Computed values

PBE run on InGa4AlSb6 (P3m1, no. 156), neutral Al-on-Ga antisite (site 3 of 4), 36-atom cell, from the pure elements finished: E_f = 0.00 eV
rev-vdW-DF2 run on fcc Pt, neutral monovacancy, 27-atom cell, from the pure elements (remark: doubtful: it includes the strain energy of another functional's geometry) finished: E_f = 0.55 eV; vs experimental value: Pt (fcc, Fm-3m): vacancy formation energy 1.51 eV
PET-OMat-S (machine-learned potential) run on Bi3SbS3Te3, neutral S vacancy (next to 4 Bi and 2 Sb) in a sheet, 20-atom cell, from the pure elements finished: E_f = 1.75 eV
PBEsol run on LiCu3Al4O8 (C2, no. 5), neutral O vacancy (site 1 of 4), 32-atom cell, from the pure elements finished: E_f = 4.17 eV
LDA run on Al2SeS (P-6m2), neutral Se-on-S antisite, 32-atom cell, from the pure elements (remark: doubtful: it includes the strain energy of another functional's geometry) finished: E_f = 0.45 eV
PBEsol run on TaWMoN3 (P3m1, no. 156), neutral Mo vacancy, 24-atom cell, from the pure elements finished: E_f = -0.62 eV
PBEsol run on Fe6Co3PdNi2 (Cmmm, no. 65), neutral Ni-on-Fe antisite (next to 4 Co, 4 Fe and 4 Ni), 24-atom cell, from the pure elements finished: E_f = -0.19 eV
r2SCAN run on Hf4CN3 (R-3m, no. 166), neutral Hf vacancy (next to 6 N), 32-atom cell, from the pure elements finished: E_f = 2.12 eV